Calculated properties

1. rhombohedral calcium titanium oxide (CaTiO3) (R3c): r2SCAN electronic dielectric constant 5.22, lowest optical phonon frequency at Γ 109 cm^-1, ω_max(Γ) with LO–TO splitting 831 cm^-1, average frequency of the IR-active modes 171 cm^-1 [expt.: CaTiO3 (perovskite, Pnma): electronic permittivity 6.3]
2. monoclinic metaboric acid (HBO2) (P21): r2SCAN electronic dielectric constant 2.72, lowest optical phonon frequency at Γ 153 cm^-1, ω_max(Γ) with LO–TO splitting 3082 cm^-1
3. trirutile Cr2MoO6: HSE06, on the structure from r2SCAN+U electronic dielectric constant 6.50
4. monoclinic MnV5O12 (P2/c): HSE06, on the structure from r2SCAN+U electronic dielectric constant 7.59
5. BN (F-43m): r2SCAN electronic dielectric constant 4.45, lowest optical phonon frequency at Γ 1044 cm^-1, ω_max(Γ) with LO–TO splitting 1302 cm^-1 [expt.: electronic permittivity 4.5 (zincblende)]
6. rhombohedral KBaTiTaO6 (R3m): r2SCAN electronic dielectric constant 5.12, lowest optical phonon frequency at Γ 141 cm^-1, ω_max(Γ) with LO–TO splitting 848 cm^-1, average frequency of the IR-active modes 164 cm^-1
7. rhombohedral SrHg3Ti4O12 (R3): r2SCANh electronic dielectric constant 6.20, lowest optical phonon frequency at Γ 42 cm^-1, ω_max(Γ) with LO–TO splitting 765 cm^-1
8. tetragonal LuO(NO3) (I-4): r2SCANh electronic dielectric constant 2.23, lowest optical phonon frequency at Γ 20 cm^-1, ω_max(Γ) with LO–TO splitting 1582 cm^-1
9. CaGe3Se4 (R3): B3LYP electronic dielectric constant 8.37, lowest optical phonon frequency at Γ 60 cm^-1, ω_max(Γ) with LO–TO splitting 219 cm^-1
10. orthorhombic MgAl2GeN4 (Pmn21): r2SCAN electronic dielectric constant 4.41, lowest optical phonon frequency at Γ 180 cm^-1, ω_max(Γ) with LO–TO splitting 878 cm^-1
11. Ca4Ta2O9 (P-3c1): r2SCAN electronic dielectric constant 3.64, lowest optical phonon frequency at Γ 68 cm^-1, ω_max(Γ) with LO–TO splitting 774 cm^-1
12. Rb3ReO5 (P3121): r2SCAN0 electronic dielectric constant 2.72, lowest optical phonon frequency at Γ 31 cm^-1, ω_max(Γ) with LO–TO splitting 932 cm^-1
13. orthorhombic ZrO(SeO3) (P212121): r2SCAN electronic dielectric constant 3.63
14. orthorhombic La2MgO4 (Cmce): r2SCAN electronic dielectric constant 4.45, lowest optical phonon frequency at Γ 62 cm^-1, ω_max(Γ) with LO–TO splitting 704 cm^-1, average frequency of the IR-active modes 131 cm^-1
15. triclinic ZrWO5 (P-1): r2SCANh electronic dielectric constant 4.84, lowest optical phonon frequency at Γ 86 cm^-1, ω_max(Γ) with LO–TO splitting 994 cm^-1
16. orthorhombic GdWN3 (Pna21): HSE06, on the structure from r2SCAN electronic dielectric constant 10.21
17. CsTaB2O6 (Pmn21): r2SCAN electronic dielectric constant 3.21, lowest optical phonon frequency at Γ 14 cm^-1, ω_max(Γ) with LO–TO splitting 1533 cm^-1
18. monoclinic vanadium(V) oxide (V2O5) (P21/c): r2SCANh electronic dielectric constant 4.78, lowest optical phonon frequency at Γ 60 cm^-1, ω_max(Γ) with LO–TO splitting 1118 cm^-1, largest principal Born effective charge of V 9.00 e, maximum principal refractive index n_max 2.38 [expt.: V2O5 (Pmmn): electronic permittivity 4]
19. orthorhombic sodium tetrafluoroaluminate (NaAlF4) (Cmcm): r2SCAN electronic dielectric constant 1.83, lowest optical phonon frequency at Γ 20 cm^-1, ω_max(Γ) with LO–TO splitting 754 cm^-1, total bandwidth of hyperbolic dispersion 275 cm^-1, lowest IR-active phonon frequency 20 cm^-1
20. triclinic W3Mo2Te6S4 (P1): r2SCAN electronic dielectric constant 12.07, minimum optical vibrational frequency 78 cm^-1, ω_max(Γ) with LO–TO splitting 397 cm^-1, maximum principal refractive index n_max 3.93, ⟨Z*⟩(Mo) -2.18 e
21. cubic BeThO3 (Pm-3m): r2SCANh electronic dielectric constant 5.10, lowest optical phonon frequency at Γ 77 cm^-1, ω_max(Γ) with LO–TO splitting 722 cm^-1
22. hexagonal LaNb3O6 (P63/mcm): HSE06 electronic dielectric constant 7.92, lowest optical phonon frequency at Γ 64 cm^-1, ω_max(Γ) with LO–TO splitting 724 cm^-1
23. monoclinic Sc2Sn3Te6 (C2/m): r2SCAN electronic dielectric constant 24.26
24. orthorhombic zinc silicate (Zn2SiO4) (Pmn21): r2SCAN electronic dielectric constant 2.98, lowest optical phonon frequency at Γ 90 cm^-1, ω_max(Γ) with LO–TO splitting 1024 cm^-1, average frequency of the IR-active modes 273 cm^-1
25. orthorhombic Ba3SrZr4O12 (Cmcm): r2SCAN electronic dielectric constant 4.43, lowest optical phonon frequency at Γ -37 cm^-1, ω_max(Γ) with LO–TO splitting 798 cm^-1
26. triclinic Ba3Si6O7(CN2)2N4 (P1): PBE0 electronic dielectric constant 2.98, lowest optical phonon frequency at Γ 7 cm^-1, ω_max(Γ) with LO–TO splitting 2337 cm^-1
27. monoclinic Cu2MnTi2O8 (C2): HSE06, on the structure from r2SCAN+U electronic dielectric constant 5.31
28. NaLuF4 (P4/nbm): r2SCAN electronic dielectric constant 2.19, lowest optical phonon frequency at Γ 80 cm^-1, ω_max(Γ) with LO–TO splitting 479 cm^-1
29. monoclinic InSb2Se4Cl (C2/m): r2SCAN electronic dielectric constant 10.17, lowest optical phonon frequency at Γ 32 cm^-1, ω_max(Γ) with LO–TO splitting 233 cm^-1, average frequency of the IR-active modes 56 cm^-1
30. LiZnAlP2 (I212121): r2SCANh electronic dielectric constant 7.82, lowest optical phonon frequency at Γ 104 cm^-1, ω_max(Γ) with LO–TO splitting 496 cm^-1
31. orthorhombic TiSn7O16 (Immm): r2SCANh electronic dielectric constant 4.13, lowest optical phonon frequency at Γ 102 cm^-1, ω_max(Γ) with LO–TO splitting 789 cm^-1
32. monoclinic Na3AgAu2Se3 (P21/m): r2SCANh electronic dielectric constant 4.31, lowest optical phonon frequency at Γ 20 cm^-1, ω_max(Γ) with LO–TO splitting 256 cm^-1